Simulation summary

- Mg6ZnGa in Fmmm: r2SCAN meta-GGA average DOS within approximately ±0.4 eV of the Fermi level 0.360 states/eV per atom
- TiCoAl$_2$ in P4/mmm, neutral Co-site vacancy, 32-atom host supercell: DFT-LDA average DOS within approximately ±0.4 eV of the Fermi level 0.747 states/eV per atom
- Sr4Cu15AgAs8 in Cm: r2SCAN+D3(BJ) average DOS within approximately ±0.4 eV of the Fermi level 0.216 states/eV per atom
- Fe$_3$Ir in R$\bar{3}$m: vdW-DF-C09 average DOS within approximately ±0.4 eV of the Fermi level 0.829 states/eV per atom, spin polarization near E$_F$ -5.88 %, largest local spin magnetic moment μ$_{spin}$ 2.690 Bohr magnetons
- Nb$_4$GaC$_3$ in P6$_3$/mmc, Nb-site Hf (3-fold site), Hf doping level: 12.5%: rev-vdW-DF2 average DOS within approximately ±0.4 eV of the Fermi level 0.272 states/eV per atom
- LaIr$_2$Ge in I4$_1$/amd, Ge-site Si, Si doping level: 25%: rVV10 average DOS within approximately ±0.4 eV of the Fermi level 0.409 states/eV per atom
- CaLaInSn in F$\bar{4}$3m, neutral Sn interstitial, 32-atom host supercell: AM05 average DOS within approximately ±0.4 eV of the Fermi level 0.661 states/eV per atom
- Zr12In3Ga in P4/mmm, neutral In-on-Zr antisite (site 2 of 5), 32-atom cell: r2SCAN meta-GGA average DOS within approximately ±0.4 eV of the Fermi level 0.853 states/eV per atom
- V$_3$Fe$_3$Al$_2$ in R3m, neutral vanadium-on-Al antisite (next to 7 Fe and 7 V), 32-atom host supercell: r2SCAN meta-GGA (remark: doubtful) average DOS within approximately ±0.4 eV of the Fermi level 0.442 states/eV per atom, spin polarization near E$_F$ -30.26 %, net spin magnetisation per cell 10.02 Bohr magnetons, largest local spin magnetic moment μ$_{spin}$ 1.712 Bohr magnetons
- Ba$_2$Sr$_7$ in P$\bar{3}$m1, neutral Sr-site vacancy (next to 3 Ba and 5 Sr), 36-atom host supercell: r2SCAN+rVV10 average DOS within approximately ±0.4 eV of the Fermi level 1.455 states/eV per atom
- La$_2$Co$_2$B$_3$C in P1: HLE17 (remark: doubtful: the average over energy may be far from the value at the Fermi level itself, and can even change the other way) average DOS within approximately ±0.4 eV of the Fermi level 0.668 states/eV per atom
- SbTe$_5$ in P2/m, neutral Te-site vacancy (next to 6 Te), 48-atom host supercell: r2SCAN+SOC average DOS within approximately ±0.4 eV of the Fermi level 0.426 states/eV per atom
- L21 ScCo$_2$Sn, Sc-site Ta, 1/8 substitution: SOGGA11 average DOS within approximately ±0.4 eV of the Fermi level 0.569 states/eV per atom, spin polarization near E$_F$ 20.62 %, net spin magnetisation per cell 10.02 Bohr magnetons, largest local spin magnetic moment μ$_{spin}$ 0.723 Bohr magnetons
- AuInBi in P3m1, In-site Sn (site 1 of 3), 1/12 substitution: r2SCAN+SOC (remark: doubtful: this method may have relaxed the cell to another structure than the given one) average DOS within approximately ±0.4 eV of the Fermi level 0.394 states/eV per atom
- TiMo$_7$ in P2/m: GGA-PBEsol average DOS within approximately ±0.4 eV of the Fermi level 0.601 states/eV per atom
- HfZrPd2Cu2Al2 in P-4m2, neutral Al-on-Cu antisite, 32-atom cell: vdW-DF2 average DOS within approximately ±0.4 eV of the Fermi level 0.338 states/eV per atom
- YTaN2 in Pnma, Bi substituting for Y, 1 in 8: TASK average DOS within approximately ±0.4 eV of the Fermi level 0.165 states/eV per atom
- Sr$_2$Pd$_4$ZnSi$_3$ in P$\bar{4}$m2, Si-site Sb (4-fold site), 1/12 substitution: rev-vdW-DF2 average DOS within approximately ±0.4 eV of the Fermi level 0.493 states/eV per atom
- MgTiCu4In2 in P4/mmm, Pt substituting for Cu, 1 in 16: DFT-LDA average DOS within approximately ±0.4 eV of the Fermi level 0.358 states/eV per atom
- PdCu$_4$ in C2/m: DFT-LDA average DOS within approximately ±0.4 eV of the Fermi level 0.316 states/eV per atom
- V8Ga2C3N3 in P-3m1, B substituting for C (site 1 of 2), 16.7% B: MS-PBEl average DOS within approximately ±0.4 eV of the Fermi level 0.608 states/eV per atom
- SrLaRu$_2$Ge$_2$ in P4mm: HSEsol average DOS within approximately ±0.4 eV of the Fermi level 0.519 states/eV per atom
- Ni$_9$Sn$_2$Sb in I4/mmm: GGA-PBEsol average DOS within approximately ±0.4 eV of the Fermi level 0.873 states/eV per atom
- HfIrGa$_5$ in P4/mmm, Ga-site Ge (12-fold site), Ge doping level: 20%: LAK average DOS within approximately ±0.4 eV of the Fermi level 0.327 states/eV per atom